When the gas-phase ion-pair formation e⁻ + 4-ClC6H4NH2 → C6H6N⁺ (SMILES Nc1cc[c]cc1) + Cl⁻ + e⁻ (parent molecule: 4-chloroaniline) is calculated with CCSD(T)//ωB97X-D3(BJ) (remark: not checked against measurements), the thermodynamic threshold (T = 0 K) is 8.33 eV.